crystal; symmetry; theory; result
NaOH; P4/nmm; GW (G₀W₀@PBE); theoretical smallest direct gap 6.370 eV
La2MoSbTe2; P-4m2; PBE; formation energy -0.61 eV per atom